Si: the Si(001) surface with 3 N and 2 H added, structure c21138 / PBEsol / energy relative to the starting structure -2.85 eV
WSe2: monolayer WSe2 with 2 Nb added, and 1 Se and 2 W removed, structure 21531b / PBEsol / energy relative to the starting structure -0.31 eV
HfO2: polar orthorhombic HfO2 with 5 H added, in charge state +1, structure 42162a / PBEsol / energy relative to the starting structure 0.18 eV
MoS2: monolayer MoS2 with 2 O and 1 H added, and 1 Mo removed, structure 61dc05 / PBEsol / energy relative to the starting structure -3.84 eV
Al2O3: α-Al2O3 with 1 F and 2 O added, in charge state −1, structure eea4b2 / DFT-r2SCAN / energy relative to the starting structure -0.11 eV
In2O3: In2O3 with 1 N, 2 O and 1 H added, structure 1d8486 / PBEsol / energy relative to the starting structure -0.13 eV
configuration 209280 of the defect formed in alpha-quartz (SiO2) by adding 1 germanium and 3 oxygen atoms and removing 1 silicon / DFT-r2SCAN / energy relative to the starting structure -2.69 eV
MoSe2: monolayer MoSe2 with 1 C, 1 O and 1 H added, and 1 Se removed, structure d8c86e / PBEsol / energy relative to the starting structure -0.68 eV